DFT results

[HSE06 on r2SCAN geometries] 4H polytype of SiC (P6₃mc) with arsenic substituted for 2.08% of its carbon atoms (1.0×10²¹ dopants per cm³), neutral dopants periodically arranged on hexagonal sites (4 Si neighbors, symmetry 3m), undoped lattice constants from r2SCAN, SOC omitted (remark: not checked against measurements; another form is close in energy, and other methods may prefer it): E_F relative to the CB edge (undoped host, equal number of excess electrons, jellium countercharge) = 0.334 eV
[GGA-PBEsol] epitaxial Ru film lattice-matched in plane to the bare TiC(100) substrate (remark: the same calculation in r2SCAN+rVV10 missed its lab check on wetting): film growth energy per atom for ML 1 with unstrained bulk metal as the reference (negative sign = wetting) = 1.26 eV, energy per atom to add ML 2, referenced to strain-free bulk metal = 0.05 eV, energy per atom to add ML 3, referenced to strain-free bulk metal = 0.71 eV, Δγ = (E_ML/sub − E_sub − N E_bulk)/A = 2.17 J m-2, energy released per atom on forming the first monolayer from free gas-phase atoms (positive if exothermic) = 6.51 eV
[r2SCAN+rVV10] bare W(110), HfCl4 adsorbed on a full inhibitor layer of 1-hexene (bound by BuCHCH2 → C6H11* + ½ H2; 3.4 per nm²), less one molecule per cell,, 1.48 nm² cell (remark: it binds more strongly between the inhibitors): closest Hf···C contact, Hf of the molecule to C of an inhibitor = 3.52 Å, vertical position of the precursor's Hf atom relative to the topmost non-hydrogen atom of the unperturbed layer, positive above = 0.0 Å, net Bader charge of the adsorbed molecule = -0.05 e
[a collision-limit estimate on CCSD(T)//PBE0-D3(BJ)] gas-phase reaction NbI3 → NbI2 + I (remark: not checked against measurements): upper limit of log10 k∞ (k∞ in s⁻¹) at 200 °C = -15.2, upper limit of log10 k∞ (k∞ in s⁻¹) at 300 °C = -9.7, upper limit of log10 k∞ (k∞ in s⁻¹) at 400 °C = -5.9
[r2SCAN meta-GGA] amorphous In-Ga-O with In:Ga = 3:1, In atom (bonded to 6 O; 3.60 Å from the defect) at an O vacancy (charge +2; the missing O was bonded to 3 In; nearest metals In at 2.2 Å, In at 2.3 Å, In at 2.3 Å, In at 3.6 Å and In at 3.6 Å) (remark: not checked against measurements; a learned potential made the glass; without the cell's charged background, about 0.2 eV higher per unit of positive charge; with the core hole its sign may differ): In 1s binding energy shift without final-state effects, relative to the In average in the defect-free film = -0.06 eV, In 1s binding energy shift in the initial-state approximation, relative to the same atom without the defect = 0.07 eV
[HSE06 hybrid DFT] wurtzite GaN with 25% Be and 25% Sn on the cation sublattice, stress-free, Ga₂₄Be₁₂Sn₁₂N₄₈ SQS supercell, one configuration, monodomain (remark: not checked against measurements): piezoelectric stress constant e33 = 1.07 C/m2, piezoelectric stress constant e31 = -0.41 C/m2, piezoelectric stress constant e15 = -0.21 C/m2, effective piezoelectric stress coefficient e31,f of a clamped film = -0.72 C/m2
[transition-state theory on PBE0-D3(BJ)] gas-phase reaction MgEt2 → MgHEt + C2H4 (remark: not checked against measurements): log10(k∞/s⁻¹) at 200 °C = -2.0, log10(k∞/s⁻¹) at 300 °C = 0.6, log10(k∞/s⁻¹) at 400 °C = 2.5
[LAK on r2SCAN geometries] amorphous In-Ga-Zn oxide (In:Ga:Zn = 5:1:6), Zn atom (bonded to 4 O; 3.58 Å from the defect) at an O vacancy (charge +2; the missing O was bonded to 1 In, 1 Ga and 2 Zn; nearest metals Zn at 2.0 Å, Ga at 2.1 Å, In at 2.3 Å, Zn at 2.8 Å and Zn at 3.0 Å) (remark: such values missed their lab check; a learned potential made the glass): QCC C_Q for Zn-67 = -8.4 MHz
[PW6B95-D3(BJ)//ωB97X-D3(BJ)] product complex of the gas-phase reaction Al(CH3CH(CH3)O)(CH3)2 + Si(OCH3)(OSiH3)3 → Al(OSi(OSiH3)3)(CH3)2 + CH3CH(CH3)OCH3, singlet; second reactant: a molecular model of a methoxy group; surface modeled: silica (remark: not checked against measurements): enthalpy relative to the separated reactants at 298 K = -149.6 kJ/mol
[r2SCAN on PBEsol geometries] cubic AlRu in Pm3̄m, cubic, O atoms dispersed at random in the lattice interstices, c = 2.8/100 per lattice site: approximate Ru share of the projected DOS at the Fermi level = 100 %, approximate Al share of the projected DOS at the Fermi level = 0.0 %, approximate O share of the projected DOS at the Fermi level = 0.0 %
[r2SCAN meta-GGA] cubic AlNi in Pm3̄m, cubic, vacancy-mediated In diffusion, substitutional on the Al site, paired with an Al vacancy, chemical potentials limited by the elemental phases or spontaneous vacancy formation, competing compounds neglected (remark: this method missed its lab check; an upper bound; diffusion in real samples may be far faster): diffusion activation energy at the equilibrium vacancy concentration under Ni-rich conditions = 2.83 eV, diffusion activation energy at the equilibrium vacancy concentration under Al-rich conditions = 3.88 eV
[RPBE on rescaled r2SCAN geometries] orthorhombic TiSi₂ in Cmcm, orthorhombic, isolated [100] wire in vacuum, 0.55 nm in diameter,, 6-atom Ti₂Si₄ repeat unit (remark: this method missed its lab check on elements' work functions): electron work function = 3.69 eV
[HSE06-D3(BJ)//r2SCAN+rVV10] a-Si₃N₄ slab terminated by NH₂ (4.3 nm⁻²) and NH (4.3 nm⁻²), C6H6 adsorbed, 1.16 nm² surface unit cell (remark: not checked against measurements; one patch of a glass that a learned potential made; the slab has a lower form): molecular ΔE_ads (negative for binding) = -0.63 eV
[r2SCAN meta-GGA] α-quartz SiO₂, Pt interstitial migration, path: the lowest for long-range travel along one line, charge 0 (remark: a rival form or path lies close; not checked against measurements): lowest eigenvalue of the saddle-point elastic dipole tensor relative to the orientation-averaged ground state (positive for lattice expansion) = -3.2 eV, intermediate principal component of the activation elastic dipole, saddle point minus orientation-averaged ground state (positive if it expands the crystal) = 0.6 eV, ΔP_max, largest principal elastic dipole of the transition state after subtracting the orientation-averaged ground-state dipole (positive for dilatation of the crystal) = 2.7 eV
[a collision-limit estimate on ωB97M(2)//PBE0-D3(BJ)] gas-phase reaction MgCp(CF3) → MgCp + CF3 (remark: not checked against measurements): upper limit of log10 k∞ (k∞ in s⁻¹) at 200 °C = -13.7, upper limit of log10 k∞ (k∞ in s⁻¹) at 300 °C = -8.2, upper limit of log10 k∞ (k∞ in s⁻¹) at 400 °C = -4.4
[HSE06 hybrid DFT] amorphous In-Zn-O with In:Zn = 2:1, O vacancy (charge +1; the missing O was bonded to 3 In; nearest metals In at 2.0 Å, In at 2.1 Å, In at 2.9 Å, In at 3.2 Å and In at 3.7 Å) (remark: not checked against measurements; a learned potential made the glass; it may ionize in a larger cell): relative energy E_rel (zero at the mean of the two neighboring charge states, positive for a never-stable form) = 0.29 eV
[r2SCAN+rVV10] amorphous Ta₂O₅ with 4.7×10¹⁴ OH/cm², reaction O-H* + HfCl4 → O-HfCl3* + HCl at a full inhibitor layer of ethanol (bound by EtOH + OH* → C2H5O* + H2O; 4.7 per nm²), less one molecule per cell,, 1.27 nm² surface unit cell (remark: not checked against measurements; one patch of a glass that a learned potential made; the slab has a lower form): ΔE‡ relative to the separated reactants = -1.06 eV, activation energy from the adsorbed state = 0.31 eV, E_TS(inhibited) − E_TS(uninhibited), each at its best site = 0.32 eV, E(adsorbed products) − E(separated reactants) = -1.53 eV, net reaction energy with reactants and products at infinite separation = -1.45 eV
[transition-state theory on optB88-vdW//r2SCAN+rVV10] clean Ru(0001), reaction HfCl4 → HfCl3* + Cl* at a full inhibitor layer of C6H6 (bound by C6H6 → C6H6*; 2.5 per nm²), less one molecule per cell,, 10 Pa gas pressure, 1.57 nm² cell (remark: not checked against measurements; no saddle was found; the inhibitors move aside, over an unknown barrier; the products lie above the transition state; with estimated vibrations): log10(r_fwd / s⁻¹) per site at 250 °C, reverse reaction neglected = 4.1
[RPBE at r2SCAN's lattice] β-Ga2O3 in C2/m, interstitial H next to interstitial H, charge 0, Cs symmetry (remark: the structure may be metastable in r2SCAN): d(H–H) at the defect = 0.741 Å
[PBE0-D3(BJ)//ωB97X-D3(BJ)] electron-induced dipolar dissociation of gaseous GeCl₃(OH) into Cl⁻ and GeCl₂(OH)⁺ (remark: not checked against measurements): reaction threshold energy from thermochemistry at 0 K = 8.57 eV
[HSE06 hybrid DFT] Hf-site In near the a-HfO₂/a-InGaZn₄O₇ interface, 1.1 Å from interface 1 in a-HfO₂, coordinated by 7 O (remark: one site in one model; this method missed its lab check): isotropic hyperfine coupling constant A_iso of the 17O nucleus with the most spin density, charge state 0 = -48.5 MHz
[r2SCAN meta-GGA] interstitially incorporated Be in amorphous SiO₂, in the +2 charge state, mean over the most stable site of each cell (remark: this method missed its lab check; a learned potential made the glass): distance from Be to its nearest neighbor = 1.59 Å
[GGA-PBEsol] a 3-atom Nb cluster on Si(111), with one H on each top Si atom, lowest form found, including any reaction with the surface (remark: the same calculation in r2SCAN+rVV10 missed its lab check; it reacts with the surface, and a lower structure may well be missing): energy per atom to break the cluster up completely into isolated adatoms on the surface = 1.52 eV, E_form per atom (vs. bulk metal) = 1.46 eV
[GGA-PBEsol] Pd cluster with 6 atoms on Mo(110), no chemical reaction with the support (remark: the same calculation in r2SCAN+rVV10 missed its lab check): energy of the heaped or upright form less the flat-lying form = 1.69 eV
[LC-ωPBE-D3(BJ)/SMD//B3LYP-D4] aqueous reaction of OH⁻ with [B(OH)₃-OSiH₃]⁻ (a cluster representing borosilicate glass) that breaks the B–O bond, with 3 extra water molecules treated explicitly, 1 mol L⁻¹ etchant, via a dissociative pathway (remark: this method missed its lab check; the change with temperature is unreliable; continuum solvation is poor at so high a charge): log10(k_Eyring/s⁻¹) per bond at 80 °C with 1 mol/L etchant = 1.2
[r2SCAN meta-GGA] bcc Mo(110) / fluorite PtAl2(110) junction, written bottom/top, 14:4 surface unit cells matched, mismatch strain up to 2.5%, each crystal twisted by 14° from the previous one (close-packed rows) (remark: this method missed its lab check; an idealized interface): interfacial work of adhesion, PtAl₂ overlayer on Mo = 3.33 J m-2
[ωB97M-V/SMD//B3LYP-D4] the first intermediate in the aqueous cleavage of the Si-O bond of Si(OPO(OH)2)(OSiH3)2-OSiH3 (a cluster model of SiO2) by HF with H3O⁺, 3 further explicit waters, etchant at 1 mol/L, its parts already together, associative path; at this point: adduct: Wiberg bond index of the Si–O bond to the leaving group = 0.53, IAO-derived charge of the silicon center = 1.91 e, leaving-oxygen IAO charge = -0.97 e, Wiberg bond index of the newly formed Si–F bond = 0.45
[PBE0-D3(BJ)] gas-phase reaction SiH2I2 → SiHI + HI: reaction enthalpy at 298 K = 262.7 kJ/mol, reaction entropy at a temperature of 298 K and a pressure of 1 bar = 152 J/(mol K)
[r2SCAN-D4/SMD//B3LYP-D4] H₃PO₄-aided Si-N hydrolysis step in aqueous etching of hydrogen-rich nitride or polysilazane (cluster model SiH(NH₂)₂-NHSiH₃), 3 extra explicit H2O, [etchant] = 1 M, associative alternative to the lowest pathway found (remark: this method missed its lab check; rough, as a constrained structure stands in for a saddle; ωB97M-V's Si-N barriers are far below those from measured etch rates): effective activation Gibbs energy at 25 °C (maximum rise above the lowest preceding minimum, reactants included) = 39.5 kJ/mol
[r2SCAN+rVV10] freestanding (100)-oriented brookite (Pbca) TiO₂ film 6 cation layers thick, nitrogen incorporated at both surfaces, 1 × (2 N replacing 3 O) per side in each 28 Å² surface cell, axes of the 9.2 × 5.4 × 5.1 Å cell (remark: not checked against measurements): cation layer 1–2 spacing (surface layer = 1, avg. of both sides) = 1.827 Å, cation layer 2–3 spacing (surface layer = 1, avg. of both sides) = 2.275 Å, cation layer 3–4 spacing (surface layer = 1, avg. of both sides) = 2.388 Å
[r2SCAN+rVV10] one Ru atom on free-standing monolayer 1H-MoS2 with a vacancy of one Mo and all its six S neighbours, at its deepest site: absolute out-of-plane displacement from the sheet mid-plane = 0.29 Å, Q_B(Ru) = -0.12 e, Hirshfeld atomic spin moment, Ru = 1.04 μ_B, total spin moment of the cell = 0 μ_B, r_min(Ru–S) = 2.26 Å, r_min(Ru–Mo) = 2.62 Å
[scalar-relativistic CCSD(T)] isolated neutral Ti–As diatomic system, lowest-energy electronic solution found, classical scattering integral over the repulsive part of the pair potential, energy as E_CM (remark: not checked against measurements; less sure, as one determinant describes the pair poorly): momentum transfer cross-section σ_mt at a collision energy of 100 eV = 3.83 Å², momentum transfer cross-section σ_mt at a collision energy of 300 eV = 2.31 Å², momentum transfer cross-section σ_mt at a collision energy of 1000 eV = 1.15 Å², momentum transfer cross-section σ_mt at a collision energy of 3000 eV = 0.577 Å²